Q: What does optPBE-vdW give for a Ge(Ga) center (site 2 of 2) in monoclinic In3Ga2AsSb4 in C2 (1/6 substitution) (remark: doubtful)?
A: The substitution energy E_sub is 0.78 eV.

Task: estimate the rVV10 result for an As(Se) center (site 9 of 9) in monoclinic Ta4MoSSe9 in Cm (1/27 substitution).
Answer: substitution energy E_sub 1.34 eV

Task: estimate the r²SCAN result for a Pb(In) center in cubic MgLaAgIn in F-43m (1/8 substitution).
Answer: substitution energy E_sub 0.01 eV

Task: estimate the TM result for K substituting for Rb (next to 1 S and 5 Se) in Rb2Sb2SSe3 in P1 (1 in 8) (remark: doubtful: it includes the strain energy of another functional's geometry).
Answer: substitution energy E_sub -0.01 eV

Task: estimate the PBEsol result for a Si(As) center (next to 6 Hf) in trigonal Hf3ZrBi2As2 in P3m1 (1/8 substitution).
Answer: substitution energy E_sub 0.60 eV

Task: estimate the r2SCAN+D3(BJ) result for Cd substituting for Cu in Pt2CuAl in P4/mmm (1 in 8).
Answer: substitution energy E_sub 0.54 eV

Q: What does PET-OMAD-S (machine-learned potential) give for a Na(Ca) center in hexagonal SrCaPd4Sn2 in P-6m2 (1/4 substitution)?
A: The substitution energy E_sub is 1.63 eV.

Task: estimate the r2SCAN+rVV10 result for a vanadium-for-germanium substitution in tetragonal Ag2ZnGeTe4 in I-4 (1/4 substitution).
Answer: substitution energy E_sub -0.18 eV